## MgGa2Se4 in P-42m, tetragonal
hybrid DFT (HSE06) results
lowest optical phonon at the zone centre (negative if imaginary): 82.03 cm⁻¹